DFT results

Cu1 Mn1 O6 Te1 [Pc, no. 7] by r2SCAN+U -> distance between the nearest manganese and oxygen atoms 1.89 Å, distance between the nearest tellurium and oxygen atoms 1.92 Å, distance between the nearest copper and oxygen atoms 1.95 Å
scandium indium boride Sc₃InB₄ [Pmmm, no. 47] by r²SCAN -> shortest B–B distance 1.79 Å, distance between the nearest scandium and boron atoms 2.50 Å, distance between the nearest indium and boron atoms 2.81 Å
thallium barium neptunium chloride TlBaNpCl₆ [P3̄1c, no. 163] by r2SCAN+U -> distance between the nearest neptunium and chlorine atoms 2.76 Å, distance between the nearest barium and chlorine atoms 3.08 Å, distance between the nearest thallium and chlorine atoms 3.24 Å
lithium calcium magnesium chloride Li₂CaMgCl₆ [R3, no. 146] by r²SCAN -> distance between the nearest lithium and chlorine atoms 2.46 Å, distance between the nearest magnesium and chlorine atoms 2.50 Å, distance between the nearest calcium and chlorine atoms 2.69 Å